Calculated properties

When Mg3ZnGe2O8 [R-3m] is calculated with GAM (remark: doubtful: it includes the strain energy of another functional's geometry), the energy of mixing from Mg2GeO4 and Zn2GeO4 in the Fd-3m structure is -1.827 meV/atom.

When monoclinic AlNbO4 is calculated with WC, the computed widest gap near the Fermi level is 3.543 eV and the computed gap between filled and empty levels is 3.543 eV.

We ran r²SCAN on the (11-20) Mn3Fe5 surface [R-3m] (slab thickness = 3.6 Å) (remark: not the ground state; doubtful) and found that its density of states within about 0.2 eV of the Fermi level is 1.943 states/eV per atom.

When the (1 0 0) W2RuSe4 surface [P-1] (slab thickness = 13.1 Å) is calculated with r²SCAN, the electron affinity is 4.3 eV.